- monoclinic SnTi2S6 (C2/m, monoclinic): rVV10 formation energy -1.08 eV per atom
- orthorhombic K2PdClBr3 (Amm2, orthorhombic): PBEsol formation energy -1.32 eV per atom
- tetragonal Ru2Ni3Ag (P4/mmm, tetragonal): r2SCAN-L formation energy 0.19 eV per atom
- orthorhombic La4Cu2AuGe (Pmm2, orthorhombic): PBEsol formation energy -0.46 eV per atom
- ZrSiC2 (P63mc): LDA (remark: doubtful: it includes the strain energy of another functional's geometry) formation energy 0.03 eV per atom
- cubic MgSr2Zn (Fm-3m, cubic): WC formation energy -0.06 eV per atom
- AlSiS3 (P-31m): PET-OMat-S+D3(BJ) (machine-learned potential) formation energy -0.91 eV per atom
- hexagonal W2MoS4Se2 (P-6m2, hexagonal): optB86b-vdW (remark: doubtful: it includes the strain energy of another functional's geometry) formation energy -0.85 eV per atom
- trigonal ZrTiMoN3 (P312, trigonal): PBEsol formation energy -1.27 eV per atom
- rhombohedral Cd7Se5Te2 (R3m, rhombohedral): r2SCAN formation energy -0.69 eV per atom
- orthorhombic KCuS (Cmcm, orthorhombic): PBEsol formation energy -0.73 eV per atom
- Zr2Ti3Ir (R-3m): LDA (remark: doubtful: it includes the strain energy of another functional's geometry) formation energy -0.44 eV per atom